compound; space group; system; functional; remark; result
CHCHCHCCCH* dissociation to CHCHCHCC* and CH* on the silicon-terminated hexagonal MoSi₂(10-11) surface; -; -; rev-vdW-DF2; -; "C-C distance in the transition state (breaking bond) 2.92 Å; magnitude of the transition state's imaginary frequency (rigid slab) 213 cm-1; net Bader charge on the adsorbate in the transition state -4.02 e; zero-point correction to the forward barrier -0.07 eV"
amorphous Al2O3 with 7.2 OH per nm²; -; "reaction [CH3O3S]* + Mo(CO)6 → [CH3O3S]Mo(CO)5* + CO at a full inhibitor layer of methanesulfonic acid (bound by MeSO3H + OH* → CH3SO3* + H2O; 3.6 per nm²), less one molecule per cell,, 1.11 nm² cell"; optB88-vdW//r2SCAN+rVV10; "not checked against measurements; one patch of a glass that a learned potential made; the slab has a lower form"; "transition-state energy (relative to the separated reactants) 0.59 eV; activation barrier (from the adsorbed state) 1.42 eV; reaction energy (from the separated reactants to the adsorbed products) 0.11 eV; reaction energy (from the separated reactants to the separated products) 0.14 eV"
vacuum-separated Hf₀.₅Zr₀.₅O₂ (100) slab containing 6 cation planes and constructed from the nonpolar orthorhombic structure (space group Pbcn); -; -3% equibiaxial strain, adsorbate-free, plane-by-plane Hf/Zr alternation, hkl relative to a 4.9 × 5.7 × 5.2 Å cell; r2SCAN+rVV10; "not checked against measurements; the film left that phase as it relaxed, and what it became depends on the search; the k-mesh can miss a band edge"; "ionisation energy (mean of both faces) 7.67 eV; electron affinity (mean of both faces) 3.65 eV; calculated band gap (counting any surface states) 4.0 eV"
clean TiN(100); -; "reaction [C6H6N]* + MoOCl4 → Cl* + [C6H6N]MoOCl3 at a full inhibitor layer of aniline (bound by aniline → C6H6N* + ½ H2; 4.5 per nm²), lateral cell area 1.78 nm², under 10 Pa of gas"; transition-state theory on optB88-vdW//r2SCAN+rVV10; "not checked against measurements; an unconfirmed saddle; its electronic state is in doubt; other bonds change too; the adsorbed precursor is ionized, so this holds only at about one per cell; with estimated vibrations"; "log10 of the net rate per site in s⁻¹, ignoring competing reactions (250 °C) 0.9; log10 of the net rate per site in s⁻¹, ignoring competing reactions (400 °C) 0.4; log10 of the net rate per site in s⁻¹, ignoring competing reactions (550 °C) 0.0"
bare Ru(0001); -; "MoCl5 adsorbed on a full inhibitor layer of pyridine (bound by pyridine → pyridine*; 2.5 per nm²), less one molecule per cell,, 1.57 nm² cell, gas at 10 Pa"; transition-state theory on r2SCAN+rVV10; "not checked against measurements; with estimated vibrations"; log10 of the equilibrium fractional coverage by the intact molecule, ignoring reactions (400 °C) 0.0
monoclinic HfO2; P21/c; In on Hf's site, net spin 1 μB at charge 0 and 0 μB at charge -1; HISS; "the same atoms are lower as another defect; such values missed their lab check"; vertical emission energy if radiative (electron capture at charge 0) 3.94 eV
rearranged variant of OH/a-SiO₂ after 4.1 F-for-OH substitutions per nm²; -; reaction OH(surface) + HF(g) → F(surface) + H2O(g), in-plane supercell area: 1.45 nm2; HSE06//r2SCAN+rVV10; "not checked against measurements; a rebuilt layer, which a real surface needn't reach; one patch of a glass that a learned potential made"; "mean reaction energy (from zero up to this coverage) -0.34 eV; mean reaction energy (from 2.8 per nm² up to this coverage) -0.28 eV"
reaction 2 Ni(iPr-dad)2(g) + 2 SiHCl3(g) → Ni2Si(s) + 2 iPr-dad(g) + SiCl4(g) + 2 CH3CHCH2(g) + 2 CH2CCH2(g) + 4 HCN(g) + 4 H2(g) + 2 HCl(g); -; iPr-dad: 1,4-diisopropyl-1,4-diazabutadiene; r2SCAN+rVV10//rev-vdW-DF2; this method missed its lab check, putting depositions too far uphill; "electronic reaction energy 14.09 eV; reaction free energy with each gas at 1 bar (200 °C) 2.43 eV; reaction free energy with each gas at 1 bar (300 °C) 0.35 eV; reaction free energy with each gas at 1 bar (400 °C) -1.73 eV"
SiH4 adsorbed on bare Si0.5Ge0.5(100), with buckled dimers (p(2×2)); -; coverage 0.82 per nm², intact; RPA+rSE@PBEsol//r2SCAN+rVV10; "not checked against measurements; one random arrangement of the alloy"; adsorption energy (negative if bound) -0.39 eV
SiHCl₃(ads) → SiCl₃(ads) + H(ads) on Si-terminated IrSi(011) (axes b < a < c); -; -; RPBE//rev-vdW-DF2; not checked against measurements; reaction energy (each species adsorbed separately) -1.03 eV
a-InGaZnO (In:Ga:Zn = 2:1:2); -; "O atom (bonded to 2 In and 2 Zn; 3.70 Å from the defect) at an O vacancy (charge 0; the missing O was bonded to 1 In and 2 Ga; nearest metals Ga at 1.6 Å, Ga at 1.6 Å, In at 2.7 Å, Ga at 3.2 Å and Zn at 3.3 Å)"; HSE06 on r2SCAN geometries; "such values missed their lab check; a learned potential made the glass"; quadrupole coupling C_Q of ¹⁷O -3.39 MHz
beta-N₄Si₃; -; point defect Cᵢ, charge +3, Cs symmetry, atom: the defect's C, with 3 N and 2 Si as neighbours; DFT (r2SCAN); -; "on-site force constant (stiffest axis, with all other atoms held) 49.3 eV/Å²; on-site force constant (middle axis, with all other atoms held) 46.2 eV/Å²; on-site force constant (softest axis, with all other atoms held) 17.0 eV/Å²"